{"compound": "In3GaAs4", "space_group": "P-43m", "method": "GGA-PBE", "unit-cell parameter a [Å]": 6.078}
{"compound": "alpha-quartz GeO2", "space_group": "P3221", "method": "LDA", "unit-cell parameter a [Å]": 4.877, "c [Å]": 5.642, "experiment": "a = 4.987, c = 5.652 Å (α-quartz type, 299 K)"}
{"compound": "Y2Sc3N5", "space_group": "Immm", "system": "C substituting for N (C_{N}) (site 1 of 3), 20% C", "method": "GGA-PBE", "unit-cell parameter a [Å]": 3.313, "unit-cell parameter b [Å]": 4.731, "c [Å]": 16.79, "mean dopant-site bond length (CN = 6) [Å]": 2.411, "volumetric strain based on volume per atom [%]": 2.232}
{"compound": "MgZnSSe", "space_group": "Pmm2", "method": "GGA-PBE", "unit-cell parameter a [Å]": 4.020, "unit-cell parameter b [Å]": 4.056, "c [Å]": 5.729}
{"compound": "SnPtS4", "space_group": "C2/m", "method": "PBE+D3(BJ)", "unit-cell parameter a [Å]": 22.11, "unit-cell parameter b [Å]": 3.625, "c [Å]": 6.258, "mass density [g cm⁻³]": 6.094, "average nearest-neighbour interatomic distance [Å]": 2.428, "lattice angle β of the conventional cell [°]": 106.2}
{"compound": "TaSiC2", "space_group": "P3m1", "system": "N substituting for C (N_{C}) (site 3 of 6), 1 in 18", "method": "GGA-PBEsol", "unit-cell parameter a [Å]": 3.191, "c [Å]": 16.45, "mean dopant-site bond length (CN = 4) [Å]": 2.013, "volumetric strain based on volume per atom [%]": -0.487}
{"compound": "Co3NiSi4", "space_group": "P21", "method": "GGA-PBE", "unit-cell parameter a [Å]": 4.441, "unit-cell parameter b [Å]": 4.446, "c [Å]": 8.897, "mass density [g cm⁻³]": 6.577, "average nearest-neighbour interatomic distance [Å]": 2.326, "lattice angle β of the conventional cell [°]": 90.21}
{"compound": "In2AlAs2Sb", "space_group": "P3m1", "method": "r²SCAN", "unit-cell parameter a [Å]": 4.319, "c [Å]": 10.67, "mass density [g cm⁻³]": 5.089, "average nearest-neighbour interatomic distance [Å]": 2.623, "closest atom–atom distance [Å]": 2.586}
{"compound": "BaTiO3", "space_group": "Pmm2", "system": "Nb substituting for Ti (Nb_{Ti}), under -1% of biaxial strain in the (100) plane, 25% Nb", "method": "GGA-PBEsol", "unit-cell parameter a [Å]": 3.916, "unit-cell parameter b [Å]": 4.026, "c [Å]": 4.003, "mean dopant-site bond length (CN = 6) [Å]": 1.993, "volumetric strain based on volume per atom [%]": 1.093}
{"compound": "InGa2Al3N6", "space_group": "P1", "system": "Pb substituting for Ga (Pb_{Ga}) (site 2 of 2), 1 in 4", "method": "GGA-PBE", "unit-cell parameter a [Å]": 3.268, "unit-cell parameter b [Å]": 5.344, "c [Å]": 8.703, "mean dopant-site bond length (CN = 4) [Å]": 2.227, "volumetric strain based on volume per atom [%]": 5.208}
{"compound": "ordered Ge0.5Si2.5N4", "space_group": "Pm", "system": "S substituting for N (S_{N}) (site 7 of 8), 1 in 16", "method": "GGA-PBEsol", "unit-cell parameter a [Å]": 7.829, "unit-cell parameter b [Å]": 2.980, "c [Å]": 7.916, "mean dopant-site bond length (CN = 3) [Å]": 2.156, "volumetric strain based on volume per atom [%]": 4.705}
{"compound": "Sr2HfZrO6", "space_group": "P4/mbm", "method": "GGA-PBEsol", "unit-cell parameter a [Å]": 5.725, "c [Å]": 8.292, "mass density [g cm⁻³]": 6.610, "average nearest-neighbour interatomic distance [Å]": 2.175, "average bond length from Zr to its 6 closest atoms [Å]": 2.084}